Simulation summary

1. Hf1 Ni1 Si3 (space group Cmmm, orthorhombic), (100) slab, t_film = 3.9 Å: vdW-DF2 work function φ 4.87 eV
2. FePd2Zn, (110) film, about 8 Å thick, with In for the outermost Zn: vdW-DF-cx work function φ 4.41 eV
3. Pt3 Ti2 (space group Cmcm, orthorhombic), (010) slab, t_film = 4.7 Å: PBEsol work function φ 4.64 eV
4. Ge2 Ni3 (space group R-3m, rhombohedral), (0001) slab, t_film = 18.3 Å: r2SCAN work function φ 4.74 eV
5. CsCl-type neptunium monotelluride, (110) slab, t_film = 15.7 Å: MVS work function φ 2.86 eV
6. N4 Nb1 Zr4 (space group I4/m, tetragonal), (100) slab, t_film = 14.1 Å: r2SCAN work function φ 2.48 eV
7. Rh1 Ti2 (space group I4/mmm, tetragonal), (110) slab, t_film = 10.7 Å: vdW-DF-cx work function φ 3.76 eV
8. GaAlGe (space group F-43m), (110) surface, 6.6 Å film: r2SCAN work function φ 4.35 eV
9. MnFeCoPd (space group P4mm), (110) surface, 7.7 Å film: BLYP work function φ 3.99 eV
10. C5 Ta2 V1 W2 (space group I4/mmm, tetragonal), (110) slab, t_film = 6.5 Å: HSE06 work function φ 3.96 eV
11. Cu1 In1 Sn1 (space group P4/nmm, tetragonal), (100) slab, t_film = 4.5 Å: r2SCAN work function φ 4.17 eV
12. Ag7 Cu3 (space group P4/mmm, tetragonal), (110) slab, t_film = 8.1 Å: PBEsol work function φ 4.41 eV
13. Au2 Pd1 Ti1 (space group Pmmn, orthorhombic), (100) slab, t_film = 7.0 Å: PBEsol work function φ 4.87 eV
14. Al1 Ir3 V2 (space group P4/mmm, tetragonal), (110) slab, t_film = 5.9 Å: HSEsol+SOC work function φ 5.00 eV
15. ordered ZrS1.75Se0.25, I_{S} center (site 3 of 3) in a sheet, 1/21 substitution: HLE17 (remark: doubtful) work function φ 6.32 eV
16. Al1 Lu1 Pt1 (space group Pnma, orthorhombic), (001) slab, t_film = 11.5 Å: HSEsol+SOC work function φ 3.46 eV
17. Rh5 Sc4 Zr1 (space group P4/mmm, tetragonal), (101) slab, t_film = 12.4 Å: HSE03 work function φ 3.42 eV
18. Ir2 Si1 (space group Pnma, orthorhombic), (001) slab, t_film = 11.5 Å: r²SCAN+SOC work function φ 5.05 eV
19. Nb1 Pd2 Si2 W1 (space group P2_1/m, monoclinic), (010) slab, t_film = 5.5 Å: r2SCAN work function φ 4.55 eV
20. Al2 As2 Ga1 P1 (space group Immm, orthorhombic), (100) slab, t_film = 7.2 Å: LDA work function φ 5.14 eV
21. Au4 Hf1 Pd4 (space group I4/mmm, tetragonal), (001) slab, t_film = 5.8 Å: r2SCAN work function φ 4.80 eV
22. Y2ScZr3N6 (space group C2/m), (010) surface, 14.7 Å film: HISS+SOC work function φ 2.86 eV
23. Nb3WSe8, neutral Nb vacancy (site 1 of 3) in a sheet, 36-atom cell: HSE06 work function φ 5.64 eV
24. Mg1 Mn1 Sc2 (space group P4/mmm, tetragonal), (110) slab, t_film = 6.7 Å: HSE06 (remark: doubtful) work function φ 3.48 eV